First-principles data

Q: What does r2SCAN+rVV10 give for the (101) face of orthorhombic EuLiSb [No. 62] (Sb-terminated, with 2 Eu beneath)?
A: The on-site magnetic moment μ of the outermost Eu atoms is 6.92 Bohr magnetons.

Task: estimate the r2SCAN+U result for the (010) face of triclinic Y$_2$CoS$_2$O$_{14}$Te$_2$ [No. 2] (O-terminated, with O and OTe beneath).
Answer: on-site magnetic moment μ of the outermost Co atoms 2.61 Bohr magnetons

Task: estimate the r2SCAN+U+rVV10 result for the (001) surface of CoO2 [C2/m] (ending in O over Co).
Answer: on-site magnetic moment μ of the outermost Co atoms 1.04 Bohr magnetons

Q: What does DFT (r2SCAN) give for the (101) face of L10-ordered GaMn (GaMn-terminated, with GaMn beneath)?
A: The on-site magnetic moment μ of the outermost Mn atoms is 3.92 Bohr magnetons.

Q: What does r2SCAN+U give for the (102) face of tetragonal FeCa$_2$O$_3$Cl [No. 129] (terminated by a half-occupied layer of Cl, with O, Fe, Ca, O, O, Cl, Ca, Ca, a half-occupied layer of Cl and O beneath)?
A: The on-site magnetic moment μ of the outermost Fe atoms is 3.71 Bohr magnetons.

Task: estimate the DFT (r2SCAN) result for the (010) surface of CaAg2IrF8 [P2/m] (ending in half a plane of CaF2 over Ag).
Answer: on-site magnetic moment μ of the outermost Ir atoms 0.42 Bohr magnetons

Task: estimate the r2SCAN+U result for the (101) face of orthorhombic V$_3$SrO$_7$ [No. 59] (terminated by O (out of VO), with 2 O, Sr, V (out of VO) and 2 O beneath).
Answer: on-site magnetic moment μ of the outermost V atoms 0.70 Bohr magnetons

Task: estimate the DFT (r2SCAN) result for the (001) surface of Fe5Ga [Cmmm] (ending in half a plane of Fe over Fe2Ga).
Answer: on-site magnetic moment μ of the outermost Fe atoms 2.95 Bohr magnetons

Task: estimate the r2SCAN+rVV10 result for the (011) surface of FeS6F2 [P-1] (ending in S over S and F).
Answer: on-site magnetic moment μ of the outermost Fe atoms 3.22 Bohr magnetons

Task: estimate the DFT (r2SCAN) result for the (100) face of cubic elemental chromium (Cr) [No. 229] (Cr-terminated, with Cr beneath).
Answer: on-site magnetic moment μ of the outermost Cr atoms 3.31 Bohr magnetons

Q: What does r2SCAN+U give for the (001) face of brownmillerite-type GaFeCa$_2$O$_5$ (terminated by 2 O, with O beneath)?
A: The on-site magnetic moment μ of the outermost Fe atoms is 3.67 Bohr magnetons.

Q: What does r2SCAN+U give for the (010) surface of SnVO4 [Cmmm] (ending in O over SnVO2)?
A: The on-site magnetic moment μ of the outermost V atoms is 0.77 Bohr magnetons.

Task: estimate the r2SCAN+U result for the (111) face of monoclinic CoY$_2$F$_8$ [No. 12] (terminated by 2 F, with F beneath).
Answer: on-site magnetic moment μ of the outermost Co atoms 2.60 Bohr magnetons

Task: estimate the r2SCAN+U result for the (110) face of monoclinic RuCoBa$_2$O$_6$ [No. 12] (terminated by a half-occupied layer of Co, with Ba beneath).
Answer: on-site magnetic moment μ of the outermost Co atoms 2.57 Bohr magnetons and on-site magnetic moment μ of the outermost Ru atoms 1.33 Bohr magnetons

Q: What does DFT (r2SCAN) give for the (100) face of tetragonal IrAl$_2$O$_6$ [No. 136] (terminated by 3 O, with Al$_2$Ir beneath)?
A: The on-site magnetic moment μ of the outermost Ir atoms is 0.93 Bohr magnetons.

Q: What does DFT (r2SCAN) give for the (401) face of monoclinic Mg$_4$CuO$_5$ [No. 12] (O-terminated, with CuMg$_4$O$_3$ beneath)?
A: The on-site magnetic moment μ of the outermost Cu atoms is 0.57 Bohr magnetons.

Q: What does DFT (r2SCAN) give for the (111) face of L12 Pd$_3$Fe (Pd3Fe-terminated, with Pd3Fe beneath)?
A: The on-site magnetic moment μ of the outermost Fe atoms is 3.55 Bohr magnetons and the on-site magnetic moment μ of the outermost Pd atoms is 0.31 Bohr magnetons.

Q: What does DFT (r2SCAN) give for the (001) surface of LaMnNiGe2 [I-4m2] (ending in half a plane of La over Ge)?
A: The on-site magnetic moment μ of the outermost Mn atoms is 3.56 Bohr magnetons and the on-site magnetic moment μ of the outermost Ni atoms is 0.10 Bohr magnetons.

Task: estimate the r2SCAN+U+rVV10 result for the (100) face of orthorhombic NH$_4$CoPO$_4$·H$_2$O [No. 31] (O-terminated, with 2 H beneath).
Answer: on-site magnetic moment μ of the outermost Co atoms 2.52 Bohr magnetons

Q: What does r2SCAN+U give for the (10$\bar{1}$4) face of rhombohedral CrAlF$_6$ [No. 148] (terminated by 2 F, with AlCrF$_2$ beneath)?
A: The on-site magnetic moment μ of the outermost Cr atoms is 2.25 Bohr magnetons.

Q: What does r2SCAN+U give for the (01$\bar{1}$2) face of rhombohedral PtNiF$_6$ [No. 148] (terminated by a half-occupied layer of F, with 2 F and NiPt beneath)?
A: The on-site magnetic moment μ of the outermost Ni atoms is 1.72 Bohr magnetons.

Q: What does DFT (r2SCAN) give for the (110) surface of VPt3 [Pm-3m] (ending in half a plane of VPt over 2 Pt)?
A: The on-site magnetic moment μ of the outermost V atoms is 1.95 Bohr magnetons.

Task: estimate the DFT (r2SCAN) result for the (100) face of cubic Co$_4$TiMg [No. 216] (terminated by a half-occupied layer of Mg, with 2 Co beneath).
Answer: on-site magnetic moment μ of the outermost Co atoms 1.82 Bohr magnetons and on-site magnetic moment μ of the outermost Ti atoms 1.03 Bohr magnetons

Task: estimate the DFT (r2SCAN) result for the (111) face of tetragonal Ir$_2$MnCr [No. 123] (Ir2MnCr-terminated, with Ir2MnCr beneath).
Answer: on-site magnetic moment μ of the outermost Mn atoms 3.79 Bohr magnetons and on-site magnetic moment μ of the outermost Cr atoms 3.17 Bohr magnetons

Q: What does DFT (r2SCAN) give for the (10$\bar{2}$) face of monoclinic TiInCoS$_3$ [No. 11] (terminated by S (out of TiS), with Ti (out of TiS) and InS beneath)?
A: The on-site magnetic moment μ of the outermost Co atoms is 1.69 Bohr magnetons.

Task: estimate the r2SCAN+U result for the (001) surface of La3VO5(OH)3 [P21/m] (ending in 2 O over OH3).
Answer: on-site magnetic moment μ of the outermost V atoms 0.71 Bohr magnetons

Task: estimate the DFT (r2SCAN) result for the (011) surface of V2P5O16 [P2/c] (ending in O over O (out of PO), O, P (out of PO) and PO).
Answer: on-site magnetic moment μ of the outermost V atoms 1.23 Bohr magnetons

Q: What does DFT (r2SCAN) give for the (0001) face of rhombohedral Sn$_2$Co$_3$S$_2$ [No. 166] (terminated by a half-occupied layer of Sn, with S beneath)?
A: The on-site magnetic moment μ of the outermost Co atoms is 0.40 Bohr magnetons.

Q: What does DFT (r2SCAN) give for the (20$\bar{1}$) face of monoclinic dilithium cuprate (Li$_2$CuO$_2$) [No. 12] (Li-terminated, with O beneath)?
A: The on-site magnetic moment μ of the outermost Cu atoms is 0.64 Bohr magnetons.

Task: estimate the DFT (r2SCAN) result for the (110) face of tetragonal vanadium dihydride (VH$_2$) [No. 139] (terminated by a half-occupied layer of V, with 2 H beneath).
Answer: on-site magnetic moment μ of the outermost V atoms 1.46 Bohr magnetons

Task: estimate the DFT (r2SCAN) result for the (001) surface of Ba2Ag2NiO2Se2 [I4/mmm] (ending in half a plane of Ag over Se).
Answer: on-site magnetic moment μ of the outermost Ni atoms 1.52 Bohr magnetons

Task: estimate the DFT (r2SCAN) result for the (100) surface of KNaEuNbO5 [P4/nmm] (ending in 2 O over KNaEuNbO).
Answer: on-site magnetic moment μ of the outermost Eu atoms 5.95 Bohr magnetons